{"formula": "N-for-O substitution in amorphous In-Zn oxide with 1 In to every 1 Zn", "case": "O site, original bond lengths 1.97 Å (Zn) and 2.17, 2.17, 2.22 Å (In)", "xc": "HSE06", "remark": "a learned potential made the glass; not checked against measurements, and a related check on crystals missed; one site in one model", "transition level above valence band (+1/-1) [eV]": 1.36}